compound & symmetry & theory & result \\
\hline
potassium hafnium oxide KHfO$_3$ & C2/m, monoclinic & GGA-PBEsol & Hill shear modulus 46.97 GPa; Hill-averaged Young's modulus 123.3 GPa; VRH Poisson's ratio 0.313; polycrystalline longitudinal elastic wave velocity v$_l$ 5.240 km/s; transverse elastic wave velocity in the polycrystal 2.735 km/s; θ$_D$ from the mean sound velocity 377.6 K \\
La$_6$In$_2$CN & Fm-3m, cubic & PET-OMat-S (machine-learned potential) & Hill shear modulus 40.28 GPa; Hill-averaged Young's modulus 98.32 GPa; maximum zone-centre vibrational frequency of the computational cell 346.8 cm-1; mixing energy relative to La$_3$InN and La$_3$InC in the Pm-3m structure -4.012 meV/atom; VRH Poisson's ratio 0.220; polycrystalline longitudinal elastic wave velocity v$_l$ 4.173 km/s \\
Li$_2$SnS$_2$O & P1, triclinic & MACE-MPA-0+D3(BJ) (machine-learned potential) & Hill shear modulus 17.31 GPa; Hill-averaged Young's modulus 45.72 GPa; maximum zone-centre vibrational frequency of the computational cell 617.1 cm-1; mixing energy relative to Li$_2$SnO$_3$ and Li$_2$SnS$_3$ in the Cmc21 structure 37.89 meV/atom; VRH Poisson's ratio 0.321; polycrystalline longitudinal elastic wave velocity v$_l$ 4.457 km/s \\
TiCoPtAl intermetallic & I-4m2, tetragonal & GGA-PBEsol & Hill shear modulus 79.18 GPa; Hill-averaged Young's modulus 210.6 GPa; C$_{11}$ 257.3 GPa; C$_{12}$ 181.9 GPa; C$_{13}$ 169.1 GPa; C$_{33}$ 303.9 GPa \\